First-principles data

At the r2SCAN+U level, Ca3Fe2O14Si4 (C2/c, no. 15) shows a theoretical direct gap Eg^dir of 2.27 eV.

At the r2SCAN+U level, CrZrSbO6 (P42nm) shows a mean Cr spin magnetic moment including the spin polarization it induces of 3 μB.

According to r²SCAN, GdP2Ru2 (I4/mmm, no. 139) has a colour parameter L* of 74, an a* value of 1, a b* of 3 and a C* value in CIELAB color space of 3.

At the r2SCAN with spin–orbit coupling level, La3S6Sc (Pnnm, no. 58) shows a magnitude of the valence-band spin splitting of 0.00 meV, a valence-band spin-splitting constant of 0.00 eV Å, a SOC-induced conduction-band spin splitting of 0.00 meV and a spin-splitting coefficient αCB of 0.00 eV Å.

At the r²SCAN level, Cr2NiRh9 (P4/mmm, no. 123) shows a first-neighbor distance r(Ni–Rh) of 2.65 Å, a Rh–Rh nearest-neighbor distance of 2.65 Å and a first-neighbor distance r(Cr–Rh) of 2.66 Å.

At the r²SCAN level, CmAsO4 (I4_1/a, no. 88) shows a VB1–VB2 splitting in the spin channel of the VBM of 0.05 eV.

According to r2SCAN with spin–orbit coupling, Cr2O8ScTl (P-3m1, no. 164) has a r2SCAN+SOC band gap of 2.66 eV.

According to r²SCAN, Ca2GaNSn (P2_1/m, no. 11) has a first-neighbor distance r(Ga–N) of 1.87 Å, a first-neighbor distance r(Ca–N) of 2.31 Å and a first-neighbor distance r(Ga–Sn) of 2.57 Å.

At the r2SCAN+rVV10 level, Ba2LaS4Sr (P2/m, no. 10) shows a B0 of 58 GPa.

At the r²SCAN level, FeGe4Ir2 (C2/m, no. 12) shows an avg. Bader vol. (Fe) of 11.7 Å^3, an avg. Bader vol. (Ir) of 19.9 Å^3 and an avg. Bader vol. (Ge) of 16.8 Å^3.

At the HSE06 level, KAcTiS4 (P21/m) shows a theoretical bandgap energy of 3.14 eV.

According to r2SCAN+U, MoO6Sr2Ta (Fm-3m, no. 225) has an avg. Bader vol. (Sr) of 16.7 Å^3, an avg. Bader vol. (Ta) of 8.7 Å^3, an avg. Bader vol. (Mo) of 11.4 Å^3 and an avg. Bader vol. (O) of 13.2 Å^3.

At the r²SCAN level, LaMgCo2Ge2 (P4mm) shows a Co atomic magnetic moment μ(Co) of 1.05 μB.

At the HSE06 level, AgF7Na3 (Cm, no. 8) shows a maximum absolute site-projected moment within Ag spheres of 0.39 μB and a maximum absolute site-projected moment within F spheres of 0.23 μB.

At the r²SCAN level, thallium dihydrogen phosphite (TlH2PO3) (Pna2_1, no. 33) shows an electric field gradient Vzz at Tl of -9.98 ×10²¹ V/m², a η of the EFG at Tl of 0.83, an electric field gradient Vzz at P of 4.09 ×10²¹ V/m² and a η of the EFG at P of 0.25.

At the r2SCAN+rVV10 level, Cs2Hg2GeBr4 (I4/mmm) shows a mh* (ab plane) of 0.44 m₀ and a c-axis hole effective mass of 0.12 m₀.